DFT results

Q: What does r²SCAN+rVV10 give for a pentacopper silicide(11-21) slab (space group P-62m, hexagonal)?
A: The surface formation energy is 1.8 J m⁻².

Q: What does r2SCAN meta-GGA give for the (001) surface of Y2PtSi (space group Amm2)?
A: The surface formation energy is 0.9 J m⁻².

Task: estimate the r2SCAN meta-GGA result for a Ta5Si3B(0001) slab (space group P6_3/mcm, hexagonal).
Answer: surface formation energy 2.6 J m⁻²

Q: What does r2SCAN meta-GGA give for a M'-fergusonite holmium tantalate(11-1) slab?
A: The surface formation energy is 1.0 J m⁻².

Task: estimate the DFT (PBEsol) result for a RbMo3S3(21-30) slab (space group P6_3/m, hexagonal).
Answer: surface formation energy 0.2 J m⁻²

Q: What does r²SCAN+rVV10 give for a half-Heusler titanium nickel tin(331) slab (NM calculation) (remark: may be polar)?
A: The surface formation energy is 2.3 J m⁻².

Task: estimate the r²SCAN+rVV10 result for the (110) surface of SnSi3 (space group P-4m2).
Answer: surface formation energy 1.2 J m⁻²

Q: What does r2SCAN meta-GGA give for a Nb48Si15P(1-10) slab (space group P1, triclinic)?
A: The surface formation energy is 2.2 J m⁻².

Task: estimate the r²SCAN+U result for a neodymium chromite(100) slab (space group Pnma, orthorhombic).
Answer: surface formation energy 1.7 J m⁻²

Q: What does r²SCAN+rVV10 give for a cubic nickel(II) oxide(100) slab?
A: The surface formation energy is 1.4 J m⁻².

Q: What does r2SCAN meta-GGA give for a LaMgIn5(112) slab (space group P4/mmm, tetragonal)?
A: The surface formation energy is 0.6 J m⁻².

Q: What does r2SCAN meta-GGA give for an orthorhombic CaNbO3(111) slab?
A: The surface formation energy is 1.5 J m⁻².

Task: estimate the r²SCAN+rVV10 result for a Ga4GeSb2Se(102) slab (space group I-4, tetragonal).
Answer: surface formation energy 0.7 J m⁻²

Task: estimate the r2SCAN meta-GGA result for a PbSi26C27(111) slab (space group F-43m, cubic) (remark: may be polar).
Answer: surface formation energy 3.4 J m⁻²

Task: estimate the r2SCAN meta-GGA result for an ordered CuInSe1.5S0.5(001) slab (space group C2, monoclinic).
Answer: surface formation energy 0.5 J m⁻²

Q: What does r²SCAN+rVV10 give for the (100) surface of Mg3HgSe4 (space group P-43m)?
A: The surface formation energy is 0.6 J m⁻².

Task: estimate the r²SCAN+rVV10 result for the (101) surface of MgCd4Te5 (space group I-4m2).
Answer: surface formation energy 0.5 J m⁻²

Task: estimate the r2SCAN meta-GGA result for a Sc4Ni3Rh(010) slab (space group Pmmm, orthorhombic) (NM calculation).
Answer: surface formation energy 1.5 J m⁻²

Task: estimate the r²SCAN+rVV10 result for a EuZn5(20-21) slab (space group P6/mmm, hexagonal).
Answer: surface formation energy 1.3 J m⁻²

Q: What does r2SCAN meta-GGA give for an orthorhombic barium metaplumbate(010) slab (remark: may be polar)?
A: The surface formation energy is 1.0 J m⁻².

Task: estimate the r2SCAN meta-GGA result for the (332) surface of Sc3GaO6 (space group Ia-3).
Answer: surface formation energy 1.2 J m⁻²

Q: What does r2SCAN meta-GGA give for a Ca7Ge3N2(001) slab (space group I4/mmm, tetragonal)?
A: The surface formation energy is 0.4 J m⁻².

Task: estimate the r2SCAN meta-GGA result for the (21-30) surface of Sc2RuAl3 (space group P63/mmc).
Answer: surface formation energy 1.6 J m⁻²

Q: What does r2SCAN meta-GGA give for a Mn4Fe3Al2(2-12) slab (space group P-1, triclinic)?
A: The surface formation energy is 1.9 J m⁻².